| Compound | Method | Remark | Result |
|---|---|---|---|
| amorphous Hf0.76Si0.17Al0.07O1.965 | r2SCAN+rVV10 | a learned potential made the glass | ρ 7.81 g/cc |
| amorphous Si0.6K0.21Ca0.19O1.495 | r2SCAN+rVV10 | a learned potential made the glass; the cells have voids; this method failed its lab check; its conductivities tend to be low | AF thermal conductivity at 300 K 0.668 W m-1 K-1; coefficient of thermal diffusivity at 300 K 0.374 mm²/s |
| amorphous Ge21Se65Sn9Te5 | r2SCAN | a learned potential made the glass | static relative permittivity εr 11.379 |
| amorphous Si0.81Al0.12B0.07O1.905 | r2SCAN+rVV10 | a learned potential made the glass; the cells have voids | glass-limit thermal conductivity at 300 K from Cahill's formula 1.0 W m-1 K-1; Cahill minimum lattice thermal conductivity κ_min at high temperature 1.1 W m-1 K-1; vL 5.62 km/s; shear sound velocity 3.41 km/s |
| amorphous SiLaAlOxNy (Si:La:Al = 68:21:11, O:N = 67:33) | HSE06 | a learned potential made the glass | calculated bandgap with tail states 4.419 eV |
| amorphous Sn57Ga33Zn10 oxide | r2SCAN+rVV10 | a learned potential made the glass | harmonic vibrational heat capacity per unit mass at 500 K 0.486 J/(g K); harmonic vibrational heat capacity per unit mass at 600 K 0.502 J/(g K) |
| amorphous N33Zr67 | r2SCAN | a learned potential made the glass; some cells are partly ordered | harmonic vibrational heat capacity per unit mass at 100 K 0.176 J/(g K); harmonic vibrational heat capacity per unit mass at 150 K 0.241 J/(g K); harmonic vibrational heat capacity per unit mass at 200 K 0.282 J/(g K); harmonic vibrational heat capacity per unit mass at 250 K 0.309 J/(g K); harmonic vibrational heat capacity per unit mass at 300 K 0.326 J/(g K); harmonic vibrational heat capacity per unit mass at 400 K 0.347 J/(g K) |
| amorphous Si0.56La0.3Al0.14O1.78 | r2SCAN | a learned potential made the glass | calculated bandgap with tail states 4.445 eV |